Simulation summary

Task: estimate the r2SCAN+rVV10 result for P-3m1 CaMg2N2(10-11) on P63mc ZnO(10-10).
Answer: work of separation 1.50 J m⁻², shortest interfacial contact distance 2.02 Å and interfacial dipole energy -1.84 eV